Simulation summary

According to DFT-PBEsol, ordered In0.75Al0.25P0.75Sb0.25 (Pmm2) (+2% biaxial strain in the (100) plane) has a theoretical smallest direct gap of 0.174 eV.
At the PET-OMat-S (machine-learned potential) level, NaHS (I4/m) shows a volume of 17.7 A^3/atom.